Computed values

r²SCAN gives rhombohedral Y2BP7O22 [R3c] a net spin moment of 0.0 μB/atom.
HSE06 predicts that cubic RbSrAs [F-43m] has a net spin moment of 0.0 μB/atom.
r2SCAN+rVV10 predicts that Ruddlesden–Popper Cs2SnI2Cl2 [I4/mmm] has a net spin moment of 0.0 μB/atom.
LDA predicts that trigonal C2H [P-3m1] has a net spin moment of 0.0 μB/atom.